Formula & Case & Method & Remark & ⁷¹Ga QCC (C_Q) [MHz] & ηQ \\
\hline
a-InGaZnO4 obtained at a quenching rate of 3 K ps⁻¹ & Ga atom (bonded to 5 O; 3.47 Å from the defect) at an O vacancy (charge +2; the missing O was bonded to 3 In; nearest metals In at 1.9 Å, In at 2.3 Å, In at 2.3 Å, Ga at 3.0 Å and Ga at 3.5 Å) & r²SCAN & such values missed their lab check; a learned potential made the glass & 11.6 & 0.72 \\